Simulation summary

At the r2SCAN level, P trapped at a vacancy of Co in CoAl (Pm-3m) (P next to 8 Al and 6 Co) (remark: run without spin, though r2SCAN would give the crystal moments) shows a d_min(P-Al) of 2.50 Å, a d_min(P-Co) of 2.83 Å and an off-center displacement of P from the vacancy at the nearest ideal Co site of 0.00 Å.